| Compound | Symmetry | System | Functional | Long-wave refractive index by independent particles | Long-wave birefringence by independent particles | observed |
|---|---|---|---|---|---|---|
| CuLi$_{23}$Nb$_{8}$O$_{32}$ | Cm | gap: HSE06, wavelength: 589, thickness: 500 | r²SCAN with independent particles and HSE06's gap, at long wavelengths | 1.97 | 0.038 | - |
| Ag$_{2}$SiTe$_{4}$Zn | I$\bar{4}$ | gap: HSE06, wavelength: 589, thickness: 500 | r²SCAN with independent particles and HSE06's gap, at long wavelengths | 2.94 | 0.022 | - |
| silver iron sulfide (AgFeS$_{2}$) | I$\bar{4}$2d | gap: own, wavelength: 589, thickness: 500 | r²SCAN with independent particles and r²SCAN's gap, at long wavelengths | 3.46 | 0.018 | - |
| MnNaO$_{4}$V | Pnma | gap: HSE06, wavelength: 589, thickness: 500 | r²SCAN+U with independent particles and HSE06's gap, at long wavelengths | 2.04 | 0.057 | - |
| Ag$_{2}$GeS$_{3}$ | Cmc2$_{1}$ | gap: HSE06, wavelength: 589, thickness: 500 | r²SCAN with independent particles and HSE06's gap, at long wavelengths | 2.59 | 0.074 | - |
| tristrontium tungstate (Sr$_{3}$WO$_{6}$) | P2$_{1}$/c | gap: HSE06, wavelength: 589, thickness: 500 | r²SCAN with independent particles and HSE06's gap, at long wavelengths | 1.98 | 0.019 | - |
| Nb$_{2}$O$_{8}$Sr$_{3}$ | R$\bar{3}$m | gap: G0W0, wavelength: 589, thickness: 500 | r²SCAN with independent particles and G0W0's gap, at long wavelengths | 1.86 | 0.024 | - |
| In$_{2}$S$_{3}$Si | P$\bar{1}$ | gap: G0W0, wavelength: 589, thickness: 500 | r²SCAN with independent particles and G0W0's gap, at long wavelengths | 2.71 | 0.208 | - |
| MgMnTe2 | P-4m2 | gap: HSE06, wavelength: 589, thickness: 500 | r²SCAN+rVV10 with independent particles and HSE06's gap, at long wavelengths | 2.37 | 0.028 | - |
| spinel cobalt ferrite | - | gap: HSE06, wavelength: 589, thickness: 500 | r²SCAN+U with independent particles and HSE06's gap, at long wavelengths | 2.23 | 0.000 | refractive index 2.48 (at 589 nm) |
| CuIn5Te8 | C2 | gap: HSE06, wavelength: 589, thickness: 500 | r²SCAN with independent particles and HSE06's gap, at long wavelengths | 3.07 | 0.076 | - |
| BiFeO$_{24}$P$_{6}$Ti$_{2}$Zn$_{2}$ | R3 | gap: own, wavelength: 589, thickness: 500 | r²SCAN+U with independent particles and r²SCAN+U's gap, at long wavelengths | 1.94 | 0.007 | - |
| Al$_{7}$Ge$_{8}$O$_{28}$Sb | P1 | gap: HSE06, wavelength: 589, thickness: 500 | r²SCAN with independent particles and HSE06's gap, at long wavelengths | 1.75 | 0.041 | - |